1. BaPbSn2F8 (Imm2): WC (remark: doubtful: it includes the strain energy of another functional's geometry) energy of mixing from BaSnF4 and PbSnF4 in the Amm2 structure 1.920 meV/atom